Calculated properties

NdFe2Al in Pmma by DFT (r2SCAN) -> theoretical density 6.39 g/cm³, formation energy ΔE_cp relative to the most competing phases 44 meV per atom, Fermi-level density of states 0.50 per eV per atom
SrPdSb (strontium palladium antimonide) in No. 62 by r2SCAN+rVV10 -> theoretical density 7.12 g/cm³, formation energy ΔE_cp relative to the most competing phases 11 meV per atom, E_coh per atom 4.03 eV/atom, Fermi-level density of states 0.51 per eV per atom
LaAg₂Al₃ intermetallic in No. 191 by DFT (r2SCAN) -> theoretical density 6.07 g/cm³, formation energy ΔE_cp relative to the most competing phases -14 meV per atom, E_coh per atom 3.82 eV/atom, Fermi-level density of states 0.29 per eV per atom
FeSbS in P21/c by r2SCAN+rVV10 -> theoretical density 7.13 g/cm³, formation energy ΔE_cp relative to the most competing phases 59 meV per atom, E_coh per atom 3.89 eV/atom [experiment: density 6.72 g/cm³ (gudmundite, measured on natural mineral)]
Rh₆Ga₅ intermetallic in No. 139 by DFT (r2SCAN) -> theoretical density 10.73 g/cm³, formation energy ΔE_cp relative to the most competing phases 2 meV per atom, E_coh per atom 4.92 eV/atom, Fermi-level density of states 0.40 per eV per atom
InV4Te8 in C2/m by r2SCAN+rVV10 -> theoretical density 6.34 g/cm³, formation energy ΔE_cp relative to the most competing phases 51 meV per atom, E_coh per atom 3.76 eV/atom, Fermi-level density of states 0.26 per eV per atom
Ni₂Ga intermetallic in No. 194 by DFT (r2SCAN) -> theoretical density 9.05 g/cm³, formation energy ΔE_cp relative to the most competing phases 32 meV per atom, E_coh per atom 4.35 eV/atom, Fermi-level density of states 0.39 per eV per atom
Hg₂Cd₂ZnTe₅ (mercury cadmium zinc telluride) in No. 8 by r2SCAN+rVV10 -> theoretical density 6.64 g/cm³, formation energy ΔE_cp relative to the most competing phases 8 meV per atom, E_coh per atom 2.20 eV/atom
A-site-ordered perovskite GdCu₃Fe₄O₁₂ by r2SCAN+U -> theoretical density 6.30 g/cm³, formation energy ΔE_cp relative to the most competing phases 35 meV per atom
C₃H₅NS₂ in No. 2 by r2SCAN+rVV10 -> theoretical density 1.67 g/cm³, formation energy ΔE_cp relative to the most competing phases 146 meV per atom, E_coh per atom 4.24 eV/atom
Mn₃As₂ (manganese arsenide) in No. 12 by DFT (r2SCAN) -> theoretical density 6.12 g/cm³, formation energy ΔE_cp relative to the most competing phases 31 meV per atom, E_coh per atom 3.48 eV/atom, Fermi-level density of states 0.30 per eV per atom
Th₄CSe₃ in No. 65 by DFT (r2SCAN) -> theoretical density 9.86 g/cm³, formation energy ΔE_cp relative to the most competing phases 47 meV per atom, E_coh per atom 6.32 eV/atom, Fermi-level density of states 0.66 per eV per atom